amorphous SiO₂ with 4.1×10¹⁴ F atoms/cm², ligand transfer F* + GaCl3 → Cl* + GaFCl2, which hands Cl to a top Si atom (originally bonded to 3 O and 1 F), 1.45 nm² cell by transition-state theory on r2SCAN+rVV10 (remark: this method missed its lab check on barriers; one patch of a glass that a learned potential made; the products lie above the transition state; the surface is metastable, as it has a lower form) → log10 of the rate per vacant site in s⁻¹ for barrier crossing from the gas phase, 1 Torr and 150 °C -6.5, log10 of the rate per vacant site in s⁻¹ for barrier crossing from the gas phase, 1 Torr and 250 °C -5.1, log10 of the rate per vacant site in s⁻¹ for barrier crossing from the gas phase, 1 Torr and 350 °C -4.1, log10 of the first-order rate constant in s⁻¹ for reaction of the adsorbed reactant at 150 °C -2.7, log10 of the first-order rate constant in s⁻¹ for reaction of the adsorbed reactant at 250 °C 0.0, log10 of the first-order rate constant in s⁻¹ for reaction of the adsorbed reactant at 350 °C 1.9